Calculated properties

Sn3CuPd2 (space group #167) / DFT (PBEsol) / volume 19.3 Å³/atom